rev-vdW-DF2//r2SCAN+rVV10 gives the reaction O-H* + ZrCp(NMe2)3 → O-Zr(C5H5)(NMe2)2* + HNMe2 (ZrCp(NMe2)3 = (cyclopentadienyl)tris(dimethylamido)zirconium) at a full inhibitor layer of (dimethylamino)trimethylsilane (bound by SiMe3(NMe2) + H* → SiC3H9* + C2H7N; 2.8 per nm²), less one molecule per cell, on amorphous SiO2 surface bearing 4.1 OH groups per nm² (1.45 nm² cell) (remark: not checked against measurements; an unconfirmed saddle; one patch of a glass that a learned potential made; the slab has a lower form) a transition-state energy (relative to the separated reactants) of -0.47 eV and an activation barrier (from the adsorbed state) of 0.23 eV.

optB88-vdW//r2SCAN+rVV10 predicts that the reaction MoF6 → MoF5* + F* on clean Ru(10-10) (0.92 nm² cell) (remark: r2SCAN+rVV10 missed its lab check on barriers; its electronic state is in doubt; r2SCAN+rVV10's magnetism here may be an artefact) has an activation barrier (from the adsorbed state) of 0.17 eV and a transition-state energy (relative to the separated reactants) of -2.65 eV.

transition-state theory on r2SCAN+rVV10 predicts that (cyclopentadienyl)trimethoxohafnium adsorbed on a full inhibitor layer of acetylacetone (enol) (bound by Hacac → C5H7O2* + ½ H2; 2.7 per nm²) on clean Cu(111) (1.48 nm² cell) (remark: not checked against measurements; the inhibitors move aside, over an unknown barrier; with estimated vibrations) has a log10 of the rate constant of molecular desorption in s⁻¹ (150 °C) of 12.0.

r2SCAN+rVV10 predicts that the reaction Mo(C6H6)2 → C12H11Mo* + H* (by C-H scission, on the surface's metal atoms) on pristine cubic TaN(100), distorted (1.54 nm² cell) (remark: this method missed its lab check on barriers; a lower, reacted state exists; a structure isn't fully relaxed; the ideal slab's distortion is peculiar to this cell; the saddle may be that of another motion) has an activation barrier (from the adsorbed state) of 1.71 eV.